First-principles data

[rev-vdW-DF2] monoclinic Sb2STe2 [P2/m], -1% strain applied along the [010] axis: threshold energy for strong absorption (10 per micrometer) = 0.790 eV, reflectivity R(λ = 589 nm) = 70.44 %, real part of the complex refractive index at 589 nm = 4.218, extinction coefficient at 589 nm = 5.463, real part of the complex refractive index at 193 nm = 1.297, extinction coefficient at 193 nm = 1.430